First-principles data

According to PET-OMat-S (machine-learned potential), a neutral Sc vacancy in Sc2AlN3 [I4/mmm] (30-atom cell, from the pure elements) has a formation enthalpy of 8.76 eV.
According to r²SCAN, a neutral nickel vacancy (VNi) (6-fold site) in CaCu5-type LaNi<sub>5</sub> [P6/mmm, no. 191] (supercell size: 36 atoms, chemical potential limit: La-rich) (remark: doubtful) has a formation enthalpy of 0.51 eV.
At the r²SCAN level, a neutral tantalum vacancy (Vac<sub>Ta</sub>) (site 4 of 4) in Ta<sub>2</sub>VN<sub>3</sub> [P3, no. 143] (36-atom supercell, elemental reference states) shows a formation enthalpy of 4.59 eV.
According to r2SCAN+D3(BJ), neutral antisite hafnium on the tin sublattice (HfSn) (next to 6 S) in HfSn<sub>2</sub>S<sub>5</sub>Se [P3m1, no. 156] (36-atom supercell, elemental reference states) has a formation enthalpy of -3.30 eV.
According to GGA-PBEsol, a neutral cobalt vacancy (VCo) in CoAl<sub>2</sub>O<sub>4</sub> spinel (56-atom supercell, elemental reference states) has a formation enthalpy of 1.29 eV.
According to GGA-PBEsol, a neutral indium vacancy (VIn) in La<sub>2</sub>Ni<sub>2</sub>In [P4/mbm, no. 127] (30-atom supercell, elemental reference states) has a formation enthalpy of 1.75 eV.
According to PBE+D3(BJ), neutral antisite arsenic on the antimony sublattice (AsSb) in Ga<sub>6</sub>P<sub>3</sub>Sb<sub>2</sub>As [P1, no. 1] (48-atom supercell, elemental reference states) (remark: doubtful: it includes the strain energy of another functional's geometry) has a formation enthalpy of -0.62 eV.
At the PBE+D3(BJ) level, a neutral selenium vacancy (VSe) (site 1 of 2) in gamma-InSe [R3m, no. 160] (supercell size: 28 atoms, chemical potential limit: Se-rich) shows a formation enthalpy of 2.23 eV.
At the PET-OMat-S (machine-learned potential) level, a neutral sulfur vacancy (VS) (site 5 of 6) in a sheet of PdTaNbS<sub>6</sub> (27-atom supercell, elemental reference states) shows a formation enthalpy of 1.34 eV.
According to PET-OMat-S (machine-learned potential), neutral interstitial antimony (Sb<sub>i</sub>) in ordered InAs<sub>0.5</sub>Sb<sub>0.5</sub> [P3m1, no. 156] (36-atom supercell, elemental reference states) has a formation enthalpy of 2.08 eV.
At the r²SCAN level, neutral lithium at an interstitial site (Li<sub>i</sub>) in Na<sub>3</sub>OCl [Pm-3m, no. 221] (40-atom supercell, elemental reference states) shows a formation enthalpy of 2.14 eV.
At the SevenNet-l3i5 (machine-learned potential) level, a neutral aluminum vacancy (VAl) (site 2 of 4) in ordered In<sub>0.2</sub>Al<sub>0.8</sub>P [Cm, no. 8] (30-atom supercell, elemental reference states) shows a formation enthalpy of 4.05 eV.